Simulation summary

formula & space group & functional & remark & formation energy [eV per atom] & expt. \\
\hline
TlNbS3 & Pnma & PBE & - & -0.76 & - \\
CoNiSi$_4$ & No. 129 & PBE & - & -0.44 & - \\
CdHgSSe & R3m & PBEsol & - & -0.37 & - \\
diniobium pentoxide (Nb$_2$O$_5$) & No. 65 & PBE & doubtful: it includes the strain energy of another functional's geometry & -2.67 & Nb2O5 (phase not stated): formation enthalpy -1905 kJ/mol (298 K) \\